Computed values

Compound, System, Theory, Mean length of the bonds involved in the stretch [angstrom]
"hydroxylated α-cristobalite SiO2(101) (single silanols, 4.9 OH/nm²)", "band of the symmetric Si-C stretch of CH3 bonded to Si (mixed with the symmetric Si-O stretch of O bonded to two Si; one mode per cell) at the reacting site before the step O-SiMe3* + WF6 → O-WF5* + SiMe3F (earlier: SiMe3(NMe2) binds at O-H and loses NMe2 as HNMe2), 1.6 nm² cell", rev-vdW-DF2, 1.871